DFT results

formula & space group & method & result \\
\hline
MgZrIrIn & F-43m & r2SCAN & nearest neighbours (Mg–In) 2.86 Å; nearest neighbours (Mg–Zr) 2.86 Å; nearest neighbours (Zr–Ir) 2.86 Å \\
CuPtAsS$_2$ & Cmc2$_1$, No. 36 & r2SCAN & field gradient Vzz (Cu) 2.20 ×10²¹ V/m²; field gradient's asymmetry (Cu) 0.75; quadrupole coupling size (Cu) 11.7 MHz; highest NQR line (Cu) 6.38 MHz; field gradient Vzz (As) 16.5 ×10²¹ V/m²; field gradient's asymmetry (As) 0.02 \\
Sc2N & R-3m & r2SCAN & magnetisation 0.025 T; spin polarisation at Fermi level -4 % \\
Cs$_2$YPu$_3$O$_{12}$ & C2/m, No. 12 & r2SCAN & effective density of valence states at 300 K 3.2e+20 per cm³; distance to the next valence band of its spin 0.01 eV; distance to the valence top of the other spin 0.80 eV \\
Ni$_6$Ir$_2$Si & C2/m, No. 12 & r2SCAN & net magnetic moment 0.46 μB per atom \\
BaRhCuSb$_2$ & P4/nmm, No. 129 & r2SCAN & mean Bader basin volume (Ba) 25.5 Å³; mean Bader basin volume (Rh) 21.6 Å³; mean Bader basin volume (Cu) 16.8 Å³; mean Bader basin volume (Sb) 26.9 Å³ \\
ScTi$_2$Al$_5$ & I4/mmm, No. 139 & r2SCAN & states at the Fermi level per eV per atom of its element (Sc 3d) 0.56; states at the Fermi level per eV per atom of its element (Ti 3d) 1.29; states at the Fermi level per eV per atom of its element (Al 3p) 0.18 \\
Ba2PtIn & Amm2 & r2SCAN & permittivity at 633 nm (ε1) -0.06; permittivity at 633 nm (ε2) 14 \\